DFT results

With G0W0@r²SCAN, with spin-orbit coupling where it matters, at 300 K, we obtain for bromellite (BeO) (start: r²SCAN, carriers: holes) a G0W0 hole density-of-states effective mass of 1.86 m0. With G0W0@r²SCAN, with spin-orbit coupling where it matters, at 300 K, we obtain for AlAs (start: r²SCAN, carriers: holes) a G0W0 hole density-of-states effective mass of 0.99 m0. With G0W0@r²SCAN, with spin-orbit coupling where it matters, at 300 K, we obtain for GaN (start: r²SCAN, carriers: holes) a G0W0 hole density-of-states effective mass of 2.21 m0.